When an O atom (bonded to 1 In, 1 Ga and 1 Zn; 3.08 Å from the defect) at interstitial H (charge +1; as a hydroxyl; nearest metals Ga at 2.4 Å, In at 2.7 Å, Ga at 2.8 Å, Zn at 2.9 Å and Ga at 2.9 Å) in low-density a-InGaZnO₄ model with ρ = 5.53 g·cm⁻³ is calculated with r2SCAN (remark: such values missed their lab check; a learned potential made the glass), the ¹⁷O C_Q is 5.10 MHz and the η (EFG) is 0.46.